Calculated properties

According to TASK, a Si dangling bond (backed by two Si and one Ge) with N in place of the Si near the interface of HfO2/SiO2 on Si0.75Ge0.25(001) strained to Si (0.5 Å into the Si0.75Ge0.25 from interface 1, the upper (001) face of Si0.75Ge0.25 against SiO2) (remark: one site in one model; shallow levels aren't counted) has a thermodynamically stable charge state for E_F at the Si₀.₇₅Ge₀.₂₅ valence band maximum of 0.00 e and a q(E_F = E_CBM), Si₀.₇₅Ge₀.₂₅ of -1 e.

According to TASK, H_i near the SiO₂/Si₀.₇₅Ge₀.₂₅(001) interface, Si₀.₇₅Ge₀.₂₅ coherently strained to Si (on the a-SiO₂ side, 5.6 Å from interface 1, bonds: 1 O at charge +1, 1 Si at charge -1) (remark: one site in one model; shallow levels aren't counted; its depth differs with its charge) has a thermodynamically stable charge state for E_F at the Si₀.₇₅Ge₀.₂₅ valence band maximum of 1 e and a q(E_F = E_CBM), Si₀.₇₅Ge₀.₂₅ of -1 e.